Calculated properties

We ran r2SCAN meta-GGA on AlB3CoHO8 in #42 and found that its average volume per atom is 7.1 Å^3/atom.
When grattarolaite (Fe3O3(PO4)) in R3m is calculated with r2SCAN+U, the bulk modulus is 155 GPa.
When RuSTe in #164 is calculated with r2SCAN+rVV10, the net magnetic moment μ is 0.00 μB/atom.
When Bi3Na2O18Os3Sc2Ti in #143 is calculated with HSE06 hybrid DFT, the average volume per atom is 12.6 Å^3/atom.
When Ag2N2SeTeTh2 in #99 is calculated with r2SCAN meta-GGA, the modulus of rigidity (G) is 41 GPa.
We ran r2SCAN+rVV10 on Nb2O7Si in #4 (no spin) and found that its ΔEf is -2.94 eV/atom.
When NaO6TaU in #62 is calculated with r2SCANh, the ΔEf is -3.00 eV/atom.
When CuLa2O6Ti in #15 is calculated with HSE06 hybrid DFT, the calculated direct gap Eg^dir is 3.23 eV, the volumetric mass density is 6.35 g cm⁻³ and the formation energy ΔEcp relative to the most competing phases is 76 meV per atom.
When AuMnNbS4 in #156 is calculated with HSE06+D3, the calculated energy band gap is 0.00 eV.
When the B4Co4MnW3 (101) surface in #6 is calculated with r2SCAN meta-GGA, the surface energy γ is 3.27 J/m².
We ran r2SCAN+U on MnVF7 in C2/m and found that its bulk modulus is 27 GPa.
We ran PBEsol+DMFT at 600 K with a fixed double counting, paramagnetic on HfMnNiSi2Ti in #11 (double counting: fixed, bands: pbesol, kelvin: 600) and found that its mass enhancement m*/m from DFT+DMFT is 2.29, its γ per formula unit (DMFT) is 31.4 mJ/(mol K²), its largest long-time local moment (z component, paramagnetic DMFT) is 1.47 μ_B and its largest unscreened (instantaneous) local moment along one axis within DMFT is 2.40 μ_B.
When Lu2O9Sm4 in #12 is calculated with r2SCANh (remark: 4f levels left out), the calculated energy band gap is 4.98 eV.
When AlInSe3 in #36 is calculated with r2SCAN+rVV10, the average volume per atom is 25.7 Å^3/atom.
We ran r2SCAN meta-GGA on S4Y2Zn in #62 and found that its volumetric mass density is 3.67 g cm⁻³, its formation energy ΔEcp relative to the most competing phases is 17 meV per atom and its cohesive energy per atom is 5.06 eV/atom.
We ran r2SCAN meta-GGA on the H2MgMn2Na2P2 (107) surface in #139 (remark: may be polar) and found that its surface energy γ is 0.74 J/m².
We ran r2SCAN meta-GGA on Cl14Cs20P6Te in #147 and found that its ΔEf is -1.72 eV/atom.
When As2Cu2MnO8Zn in #11 is calculated with r2SCAN+U, the net magnetic moment μ is 0.00 μB/atom.
We ran r2SCAN meta-GGA on Sr2MgMn2P2O2 in I4/mmm and found that its largest atomic magnetic moment is 3.74 μ_B, its μ_0M_s is 0.00 T and its energetic preference for ferromagnetism over the lowest-lying alternative ordering is -567 meV per magnetic atom.
When IrSnZr2 in #225 is calculated with r2SCAN meta-GGA (remark: the magnetic order is undecided), the net magnetic moment μ is 0.13 μB/atom.
We ran a learned potential, on a structure that the potential relaxed and DFT didn't on C3NV4 in #166 and found that its equilibrium volume V0 from ML force field relaxation only (no DFT relaxation) is 8.78 Å^3/atom, its MLIP formation energy (MLIP-relaxed structure, no DFT relaxation) is -0.587 eV/atom and its machine-learned force field energy above the hull of competing phases (MLFF-optimised geometry, not optimised by DFT) is 110 meV per atom.
When Sr3NiPd8 in P-6m2 (double counting: fixed, bands: r2scan, kelvin: 600) is calculated with r2SCAN+DMFT at 600 K with a fixed double counting, paramagnetic, the paramagnetic DMFT band gap is 0.0 eV, the largest long-time local moment (z component, paramagnetic DMFT) is 0.88 μ_B and the largest unscreened (instantaneous) local moment along one axis within DMFT is 1.04 μ_B.
We ran r2SCAN meta-GGA on Ba3FeN5W in #58 and found that its volumetric mass density is 5.88 g cm⁻³, its formation energy ΔEcp relative to the most competing phases is 18 meV per atom and its cohesive energy per atom is 5.19 eV/atom.
We ran r2SCAN meta-GGA on CoSi2Y4 in #147 (remark: the magnetic order is undecided) and found that its largest atomic magnetic moment is 1.70 μ_B, its μ_0M_s is 0.00 T, its spin polarization ratio at the Fermi energy (absolute value) is 0.00 % and its energetic preference for ferromagnetism over the lowest-lying alternative ordering is -4 meV per magnetic atom.
When InSbTe in R-3m is calculated with r2SCAN+rVV10, the average volume per atom is 34.5 Å^3/atom.
We ran r2SCAN meta-GGA on N6SiW3 in #157 and found that its ΔEf is -0.72 eV/atom.
We ran r2SCAN meta-GGA on V2Mn6Ru16CuAl6Si in Fm-3m and found that its volumetric mass density is 9.15 g cm⁻³, its formation energy ΔEcp relative to the most competing phases is 27 meV per atom, its cohesive energy per atom is 5.46 eV/atom and its N(EF) is 0.37 per eV per atom.
When Ru2SrTe5 in #14 is calculated with r2SCAN meta-GGA, the net magnetic moment μ is 0.00 μB/atom.
When Mn3CoSb5 in Cmc21 is calculated with r2SCAN+rVV10 (remark: the magnetic order is undecided), the net magnetic moment μ is 0.00 μB/atom.
When Sc3O4 in Pnma is calculated with r2SCAN meta-GGA, the net magnetic moment μ is 0.00 μB/atom.
We ran HSE06+D3 on Cl4OV2 in #12 and found that its calculated direct gap Eg^dir is 2.78 eV and its volumetric mass density is 3.16 g cm⁻³.
When Li2BiIO5 in P212121 is calculated with r2SCAN meta-GGA, the calculated energy band gap is 3.12 eV.